| Crystal | System | Method | Remark | ⁷¹Ga QCC (C_Q) [MHz] |
|---|---|---|---|---|
| amorphous ternary oxide containing gallium and zinc in a mole ratio of 5 to 1 | Ga atom (bonded to 4 O; 3.51 Å from the defect) at an O vacancy with one H 2.2 Å away (charge -1; as H on metal; the missing O was bonded to 2 Ga and 1 Zn; the metals nearest to the vacant site are Ga at 1.4 Å, Ga at 1.6 Å, Zn at 2.4 Å, Ga at 2.7 Å and Zn at 3.1 Å) | HSE06 on r2SCAN geometries | such values missed their lab check; a learned potential made the glass; metals trap two of the electrons | 18.8 |